zinc-blende GaAs (#216), defect pair of a N-for-As substitution and a vacant As site, charge 0, spin 1/2, about C1 symmetry, nucleus: As with 4 Ga at 2.43 to 2.56 Å, 2.56 Å from the atom with the most spin by DFT-HSE06 (remark: this charge is never the stable one) -> quadrupole coupling eQVzz/h of ⁷⁵As 24.0 MHz, field-gradient asymmetry η 0.54, net spin on the atom (in its Voronoi cell) 0.070 electrons, net s spin on the atom (in its PAW sphere) 0.008 electrons, net p spin on the atom (in its PAW sphere) 0.030 electrons, net d spin on the atom (in its PAW sphere) 0.001 electrons
4H-SiC (#186), defect pair of an As-for-Si substitution and a vacant C site, 4H polytype, charge 0, spin 1/2, on the hexagonal site of Si and the quasi-cubic site of C, about Cs symmetry, nucleus: As with 3 C at 1.97 to 2.01 Å, part of the defect, 3.07 Å from the atom with the most spin by PBEsol on HSE06 geometries -> quadrupole coupling eQVzz/h of ⁷⁵As -152 MHz, net spin on the atom (in its Voronoi cell) 0.039 electrons